DFT results

[HSE06] Mn12Ge11O33(CO3) (space group P1): volume = 12.0 Å³ per atom